Calculated properties

Crystal & Symmetry & Functional & Log moment slope with log volume & Hydrostatic bulk modulus [GPa] \\
\hline
La2Pt3Al9 & No. 15 & r2SCAN meta-GGA & 3.50 & 115 \\
HfMn5Al7 & No. 44 & r2SCAN meta-GGA & 1.65 & 102 \\
Y2FeCoSi2 & P-4m2 & r2SCAN meta-GGA & 2.93 & 90.7 \\
Y3FeAl3Ge2 & No. 189 & r2SCAN meta-GGA & 1.27 & 89.5 \\